compound, symmetry, case, theory, remark, result
clean β-Si3N4(0001) surface, -, "C atom (bonded to H and 2 C; C-C 1.36 to 1.42 Å; one of 2 alike) of intact adsorbed HfCp(NMe2)3, θ = 0.67 nm⁻²", r²SCAN ΔSCF on r²SCAN+rVV10 geometries, "not checked against measurements; the surface is metastable, as it has a lower form; partly dissociated, with a bond stretched by over 18%; at best metastable, as a reacted form is lower", "C 1s XPS chemical shift vs. C bonded to H, 2 C and Hf in the free HfCp(NMe2)3 molecule -0.02 eV; initial-state part of the C 1s shift (relative to C bonded to H, 2 C and Hf in gaseous HfCp(NMe2)3) 0.92 eV; screening contribution to the C 1s CLS vs. C bonded to H, 2 C and Hf in gas-phase CpHf(NMe2)3 -0.94 eV"
"In2O3(111) (bixbyite, hydroxylated, bridging OH: 3.4 nm⁻²)", -, "C atom (in C3H9Si; bonded to 3 H and Si; one of 3 alike) of reacted SiMe3Cl (split into C3H9Si (on O) and Cl (on In)), θ = 0.56 nm⁻²", HSE06 ΔSCF on r²SCAN+rVV10 geometries, not checked against measurements; other products may be lower, shift of the carbon 1s binding energy from that of carbon bonded to 3 H and one Si in trimethylsilyl chloride vapour -2.28 eV
"hydroxylated m-HfO2(-111) with 2.3 terminal OH, 2.3 bridging OH and 2.3 H2O per nm²", -, "C atom (in C5HF6O2; bonded to H and 2 C) of reacted hexafluoroacetylacetone (enol) (split into C5HF6O2 (on Hf) and H (on O)), θ = 0.76 nm⁻²", HSE06 ΔSCF on r²SCAN+rVV10 geometries, not checked against measurements; other products may be lower, ΔBE(C 1s) vs. C bonded to H and 2 C in Hhfac(g) -2.03 eV
bare Cu(111), -, "C atom (bonded to H and 2 C; one of 3 alike) of intact adsorbed benzaldehyde, coverage 1.14 per nm²", RPBE ΔSCF on r²SCAN+rVV10 geometries, not checked against measurements, "core-level C 1s binding-energy shift (relative to C bonded to H and 2 C in gaseous benzaldehyde, a mean over 3 such atoms, after adding the adsorbate-free surface's work function) -1.72 eV"
bare Pt(111), -, "C atom (bonded to H and 2 C, and to Pt of the surface; one of 5 alike) of intact adsorbed aniline, coverage 0.94 per nm²", r²SCAN ΔSCF on r²SCAN+rVV10 geometries, not checked against measurements, "core-level C 1s binding-energy shift (relative to C bonded to H and 2 C in gaseous aniline, a mean over 5 such atoms, after adding the adsorbate-free surface's work function) 0.32 eV; initial-state part of the C 1s shift (relative to C bonded to H and 2 C in gaseous aniline, a mean over 5 such atoms, after adding the adsorbate-free surface's work function) 2.99 eV; final-state (screening) part of the C 1s shift (relative to C bonded to H and 2 C in gaseous aniline, a mean over 5 such atoms, after adding the adsorbate-free surface's work function) -2.67 eV"
"Si0.5Ge0.5(100) with OH and H coadsorbed at the Si and Ge sites, respectively, of every dimer, on alternate sides of the row", -, "C atom (in C2H6In; bonded to 3 H and In; one of 2 alike) of the adsorbed product of the step O-H* + InMe3 → O-InMe2* + CH4, θ = 0.82 nm⁻²", HSE06 ΔSCF on r²SCAN+rVV10 geometries, not checked against measurements; one random arrangement of the alloy; the product may have lower forms, C 1s core-electron binding energy shift (ΔCEBE) from C attached to 3 H and one In in gaseous Me3In -0.81 eV
TMS-functionalized α-cristobalite SiO2(101) with 2.4 O-TMS and 2.4 OH per nm², -, "C atom (in a molecule with no bond to the surface; bonded to 2 H and 2 C) of intact adsorbed (3-aminopropyl)triethoxysilane, θ = 0.61 nm⁻²", r²SCAN ΔSCF on r²SCAN+rVV10 geometries, not checked against measurements; one of several forms of this termination, core-level C 1s binding-energy shift (relative to C bonded to 2 H and 2 C in gaseous APTES) -0.48 eV; initial-state part of the C 1s shift (relative to C bonded to 2 H and 2 C in gaseous APTES) 0.34 eV; final-state (screening) part of the C 1s shift (relative to C bonded to 2 H and 2 C in gaseous APTES) -0.82 eV
bare AlN(10-10), -, "C atom (bonded to H and 2 C, and to Al of the surface; one of 2 alike) of adsorbed HfCp(NMe2)3 (with a ligand detached from its metal), coverage 0.59 per nm²", r²SCAN ΔSCF on r²SCAN+rVV10 geometries, "not checked against measurements; partly dissociated, with a bond stretched by over 18%; at best metastable, as a reacted form is lower", "C 1s XPS chemical shift vs. C bonded to H, 2 C and Hf in the free HfCp(NMe2)3 molecule -0.50 eV; initial-state part of the C 1s shift (relative to C bonded to H, 2 C and Hf in gaseous HfCp(NMe2)3) 0.71 eV; screening contribution to the C 1s CLS vs. C bonded to H, 2 C and Hf in gas-phase CpHf(NMe2)3 -1.21 eV"
(110) surface of molybdenum with a 2×1 superstructure of oxygen in threefold hollows at half-monolayer coverage, -, "C atom (in C9H17N2Zr; bonded to 3 H and N; one of 4 alike) of reacted ZrCp(NMe2)3 (split into C9H17N2Zr (on Mo and O) and C2H6N (on Mo)), θ = 0.89 nm⁻²", r²SCAN ΔSCF on r²SCAN+rVV10 geometries, not checked against measurements; other products may be lower, "C 1s binding energy plus the adsorbate-free surface's work function, minus the 1s binding energy of C bonded to 3 H and N in gas-phase ZrCp(NMe2)3 -0.53 eV; initial-state part of the C 1s shift (relative to C bonded to 3 H and N in gaseous ZrCp(NMe2)3, after adding the adsorbate-free surface's work function) 1.42 eV"
bare Ir(111), -, "C atom (bonded to 3 H and N; one of 4 alike) of intact adsorbed SiMe2(NMe2)2, coverage 0.98 per nm²", RPBE ΔSCF on r²SCAN+rVV10 geometries, not checked against measurements, "C 1s CLS (reference: C bonded to 3 H and N in gaseous BDMADMS, adsorbate-free surface WF added) -0.10 eV"
pristine cobalt (0001) substrate, -, "C atom (bonded to H and 2 C, and to 2 Co of the surface) of intact adsorbed CoCp2, θ = 1.19 nm⁻²", r²SCAN ΔSCF on r²SCAN+rVV10 geometries, "not checked against measurements; partly dissociated, with a bond stretched by over 18%; at best metastable, as a reacted form is lower", "XPS chemical shift of C 1s vs. C bonded to 4 H in CH4(g) (adsorbate-free surface work function added) -1.26 eV; carbon 1s chemical shift (initial-state part, relative to carbon bonded to 4 H in CH4 vapour, after adding the work function of the surface without adsorbates) 2.86 eV; final-state (FS) term of the C 1s CLS (ref. C bound to 4 H in CH4 gas, adsorbate-free surface WF added) -4.12 eV"
clean β-Ga2O3(010) surface, -, "C atom (in CH3; bonded to 3 H, and to Ga of the surface) of reacted AlMe2Cl (split into CH3AlCl (on Ga and O) and CH3 (on Ga)), θ = 0.73 nm⁻²", r²SCAN ΔSCF on r²SCAN+rVV10 geometries, "not checked against measurements; the surface is metastable, as it has a lower form; other products may be lower", C 1s core-level shift (CLS) referenced to C coordinated by 3 H and Al in the free AlMe2Cl molecule -0.79 eV; initial-state effect on the C 1s BE shift relative to the C atom bonded to 3 H and Al in AlMe2Cl vapor 0.61 eV; final-state (screening) contribution to the C 1s core-level shift relative to C bonded to 3 H and Al in gaseous AlMe2Cl -1.40 eV
bare TiN (100) substrate, -, "C atom (bonded to 2 H, and to N and Ti of the surface) of intact adsorbed CH2, θ = 0.86 nm⁻²", RPBE ΔSCF on r²SCAN+rVV10 geometries, not checked against measurements, XPS chemical shift of C 1s vs. C bonded to 4 H in CH4(g) (adsorbate-free surface work function added) -3.48 eV
"Si(100)-(2×1) with two Cl atoms per dimer, one at each end", -, "C atom (in C4H11O3P; bonded to 2 H and 2 C; C-C 1.52 to 1.53 Å) of reacted BuPO3H2 (bonded to the surface, from which Cl came loose), θ = 0.42 nm⁻²", r²SCAN ΔSCF on r²SCAN+rVV10 geometries, not checked against measurements; other products may be lower, "core-level C 1s binding-energy shift (relative to C bonded to 2 H and 2 C in gaseous BuPO3H2, 1.52 and 1.52 Å from its heavy neighbours) -0.36 eV; initial-state part of the C 1s shift (relative to C bonded to 2 H and 2 C in gaseous BuPO3H2, 1.52 and 1.52 Å from its heavy neighbours) 0.72 eV; final-state (screening) part of the C 1s shift (relative to C bonded to 2 H and 2 C in gaseous BuPO3H2, 1.52 and 1.52 Å from its heavy neighbours) -1.08 eV"
"hydroxylated anatase TiO2(001), with 4.7 terminal OH per nm²", -, "C atom (in C8H20N2Ti; bonded to 3 H and C; one of 4 alike) of the adsorbed product of the step O-H* + O-Ti(NEt2)3* → (O)2Ti(NEt2)2* + HNEt2 (earlier: Ti(NEt2)4 binds at O-H and loses NEt2 as HNEt2), coverage 0.78 per nm²", PBEsol ΔSCF on r²SCAN+rVV10 geometries, not checked against measurements; the real surface's full reconstruction is left out; the product may have lower forms, core-level C 1s binding-energy shift (relative to C bonded to 3 H and C in gaseous Ti(NEt2)4) 0.22 eV
amorphous InGaZnO4 surface with OH at an areal density of 6.9 nm⁻², -, "C atom (bonded to 3 H and C; one of 6 alike) of intact adsorbed SiH2(NHtBu)2, θ = 0.43 nm⁻²", PBEsol ΔSCF on r²SCAN+rVV10 geometries, "not checked against measurements; one small patch, and a learned potential made the glass; the surface is metastable, as it has a lower form; a bond of the surface opens", core-level C 1s binding-energy shift (relative to C bonded to 3 H and C in gaseous SiH2(NHtBu)2) -0.48 eV
clean (-111)-oriented monoclinic ZrO2 surface, -, "C atom (bonded to 3 F and C; one of 2 alike) of intact adsorbed hexafluoroacetylacetone (enol), θ = 0.75 nm⁻²", r²SCAN ΔSCF on r²SCAN+rVV10 geometries, "not checked against measurements; at best metastable, as a reacted form is lower", "C 1s BE shift relative to the free Hhfac molecule (C bonded to 3 F and C), 2-atom average -1.65 eV; initial-state part of the C 1s shift (relative to C bonded to 3 F and C in gaseous Hhfac, a mean over 2 such atoms) -0.50 eV; final-state (screening) part of the C 1s shift (relative to C bonded to 3 F and C in gaseous Hhfac, a mean over 2 such atoms) -1.15 eV"
"hydroxylated hexagonal La2O3(0001), with 10.0 OH per nm²", -, "C atom (bonded to H and 2 O, and to O of the surface) of intact adsorbed HCOOH, coverage 0.83 per nm²", PBEsol ΔSCF on r²SCAN+rVV10 geometries, "not checked against measurements; one of several forms of this termination; the surface is metastable, as it has a lower form; at best metastable, as a reacted form is lower; a bond of the surface opens; a little less sure, as it converged slowly", "EB(C 1s) − EB(C 1s of gaseous HCOOH, site bonded to H and 2 O) -3.05 eV"
4H-SiC, -, "beryllium–gallium defect pair (Be_Si–Ga_Si), 4H polytype, charge -1, on the Si site with 4 C at 1.89 to 1.90 Å, atom: C with 2 Si at 1.83 Å, 1 Be at 1.84 Å and 1 Ga at 2.06 Å, 1.8 Å from the defect", r²SCAN ΔSCF, "such values missed their lab check; the ground state's spin is unsure; less sure, as charge may have moved towards the hole", C 1s BE shift referenced to the same crystallographic site in the pristine host -1.23 eV; C 1s XPS chemical shift vs. the mean of all carbon sites in the defect-free crystal -1.21 eV; ΔEB(C 1s) due to final-state effects (vs. the same site in the pristine host) -0.91 eV
bare W(110), -, "C atom (bonded to 2 H, C and Ru, and to W of the surface) of intact adsorbed RuCpEt(CO)2, coverage 0.88 per nm²", RPBE ΔSCF on r²SCAN+rVV10 geometries, not checked against measurements, "core-level C 1s binding-energy shift (relative to C bonded to 2 H, C and Ru in gaseous RuCpEt(CO)2, after adding the adsorbate-free surface's work function) -0.64 eV"
pristine tantalum (110) substrate, -, "C atom (in CO; bonded to O, and to 4 Ta of the surface) of the adsorbed product of the step Mo(CO)6 → Mo(CO)5* + CO*, θ = 0.81 nm⁻²", PBEsol ΔSCF on r²SCAN+rVV10 geometries, not checked against measurements; the product may have lower forms, C 1s core-level shift (work function of the adsorbate-free surface added) with respect to C bound to O and Mo in gaseous molybdenum hexacarbonyl -4.15 eV
"SiO2/4H-SiC (polar faces, model 4)", -, C atom (bonded to 1 C at 1.64 Å and 3 Si at 1.91 to 1.94 Å; 1.5 Å from the defect's centre; 1.3 Å into the 4H-SiC from the interface at the Si face (0001) of 4H-SiC) at a regular C-C bond with added NH (charge 0; 0.1 Å into the 4H-SiC from the interface at the Si face (0001) of 4H-SiC) in a stack, r²SCAN ΔSCF on HSE06 geometries, "atoms' shifts narrowly missed their lab check; one small model of the interface; a bond of the stack has broken; the named bond stays whole, and another breaks", "ΔBE (C 1s, same atom, with defect minus without) -0.10 eV"
amorphous Al2O3 surface with OH at an areal density of 7.2 nm⁻², -, "C atom (in C12H31MoN4; bonded to 3 H and N; C-N 1.47 Å) of reacted Mo(NtBu)2(NMe2)2 (turned into C12H31MoN4 (with H from the slab, on O)), θ = 0.45 nm⁻²", PBEsol ΔSCF on r²SCAN+rVV10 geometries, "not checked against measurements; one small patch, and a learned potential made the glass; the surface is metastable, as it has a lower form; other products may be lower", C 1s CLS relative to C bonded to 3 H and one N in free bis(tert-butylimido)bis(dimethylamido)molybdenum 0.69 eV
pristine aluminum (111) substrate, -, "C atom (in C11H10Co2O5; bonded to 3 H and C; one of 3 alike) of the adsorbed product of the step CCTBA → CO* + C11H10Co2O5* (CCTBA dissociates at its Co-C bond), θ = 0.91 nm⁻²", PBEsol ΔSCF on r²SCAN+rVV10 geometries, not checked against measurements; the product may have lower forms, "core-level C 1s binding-energy shift (relative to C bonded to 3 H and C in gaseous CCTBA, after adding the adsorbate-free surface's work function) -1.77 eV"
C, Fd-3m, "Mg on C's site next to Mg on C's site, charge -2, atom: C with 3 C at 1.48 to 1.59 Å and 2 Mg at 1.82 to 2.28 Å, 1.8 Å from the defect", r²SCAN ΔSCF, such values missed their lab check; one k-point can split like atoms by about 0.3 eV, "EB(C 1s) − EB(C 1s, perfect crystal) -3.71 eV; initial-state contribution to the C 1s core-level shift relative to the perfect crystal -3.78 eV; final-state relaxation contribution to the C 1s BE shift from the perfect-lattice value 0.07 eV"
"Y2O3(111) (bixbyite, hydroxylated, bridging OH: 3.1 nm⁻²)", -, "C atom (in C6H18N3Ti; bonded to 3 H and N; one of 6 alike) of the adsorbed product of the step O-H* + Ti(NMe2)4 → O-Ti(NMe2)3* + HNMe2, θ = 0.52 nm⁻²", HSE06 ΔSCF on r²SCAN+rVV10 geometries, not checked against measurements; the product may have lower forms, "core-level C 1s binding-energy shift relative to C bonded to 3 H and N in gaseous Ti(NMe2)4, a mean over 8 such atoms -1.00 eV"
bare GaN (10-10) substrate, -, "C atom (in C3H7O; bonded to 3 H and C; C-C 1.53 Å) of reacted iPrOH (split into C3H7O (on Ga) and H (on N)), θ = 1.01 nm⁻²", HSE06 ΔSCF on r²SCAN+rVV10 geometries, not checked against measurements; other products may be lower, "core-level C 1s binding-energy shift relative to C bonded to 3 H and C in gaseous iPrOH, a mean over 2 such atoms -1.34 eV"
bare Ti(0001), -, "C atom (in C6H12NSi2; bonded to 3 H and Si; C-Si 1.86 Å) of reacted SiMe3(NHSiMe3) (split into C6H12NSi2 (on Ti) and 7 × H (on Ti)), coverage 0.84 per nm²", r²SCAN ΔSCF on r²SCAN+rVV10 geometries, "not checked against measurements; other products may be lower; the hole is probably overscreened in this small cell; a charge-transfer final state, so the main line may lie higher", "core-level C 1s binding-energy shift (relative to C bonded to 3 H and Si in gaseous SiMe3(NHSiMe3), after adding the adsorbate-free surface's work function) -0.27 eV; final-state (screening) part of the C 1s shift (relative to C bonded to 3 H and Si in gaseous SiMe3(NHSiMe3), after adding the adsorbate-free surface's work function) -1.83 eV"